the gas-phase dissociative ionization e⁻ + Pt(CO)2(SMe2) → Pt(CO)(SMe2)⁺ + CO + 2 e⁻ was studied in B2GP-PLYP-D3(BJ)//ωB97X-D3(BJ) (remark: not checked against measurements), where its thermochemical threshold energy at 0 K equals 8.86 eV. the dissociative ionization channel e⁻ + Zn(O2CH) → O2CH⁺ + Zn + 2e⁻ (gas phase, rearranged cation) was studied in r2SCAN-D4//ωB97X-D3(BJ) (remark: not checked against measurements), where its thermochemical threshold energy at 0 K equals 9.91 eV. Cl⁻ production by DEA to gas-phase WCl2(OH) with WCl(OH) as the neutral fragment was studied in PBE0-D3(BJ)//ωB97X-D3(BJ) (remark: not checked against measurements; a ground state's spin is unsure), where its thermochemical threshold energy at 0 K equals 1.00 eV. the gas-phase dissociative ionization e⁻ + SbH2(NHMe) → SbH(NHMe) + H⁺ + 2 e⁻ was studied in CCSD(T)//ωB97X-D3(BJ) (remark: not checked against measurements), where its thermochemical threshold energy at 0 K equals 16.31 eV. the gas-phase dissociative electron attachment e⁻ + AlH(iPr) → AlH + iPr⁻ was studied in CCSD(T)//ωB97X-D3(BJ) (remark: not checked against measurements), where its thermochemical threshold energy at 0 K equals 1.72 eV. Within PBE0-D3(BJ)//ωB97X-D3(BJ), the gas-phase dissociative electron attachment e⁻ + MoCl2(PMe3) → MoCl2⁻ + PMe3 (remark: not checked against measurements) is found to have a thermochemical threshold energy at 0 K of -0.48 eV. Within ωB97M-V//ωB97X-D3(BJ), the gas-phase dissociative ionization e⁻ + RuOF2 → RuF2⁺ + O + 2 e⁻ (remark: not checked against measurements; unsure, as CCSD(T) disagrees) is found to have a thermochemical threshold energy at 0 K of 14.28 eV. Within ωB97M-V//ωB97X-D3(BJ), dissociative electron attachment to gas-phase Ir(O)H yielding IrH⁻ + O (remark: not checked against measurements) is found to have a thermochemical threshold energy at 0 K of 3.35 eV. Within r2SCAN-D4//ωB97X-D3(BJ), the gas-phase ion-pair formation e⁻ + MgHEt → MgEt⁺ + H⁻ + e⁻ (remark: not checked against measurements) is found to have a thermochemical threshold energy at 0 K of 8.64 eV. Within CCSD(T)//ωB97X-D3(BJ), the gas-phase dissociative electron attachment e⁻ + SiF2(NEtMe) → SiF(NEtMe)⁻ + F (remark: not checked against measurements) is found to have a thermochemical threshold energy at 0 K of 4.77 eV. Within ωB97M-V//ωB97X-D3(BJ), the gas-phase dissociative ionization e⁻ + GaMe2(OAc) → GaMe2⁺ + OAc + 2 e⁻ (remark: not checked against measurements) is found to have a thermochemical threshold energy at 0 K of 10.96 eV. the gas-phase dissociative ionization e⁻ + GeHMeCl2 → GeHMeCl + Cl⁺ + 2 e⁻ was studied in CCSD(T)//ωB97X-D3(BJ) (remark: not checked against measurements), where its thermochemical threshold energy at 0 K equals 17.11 eV.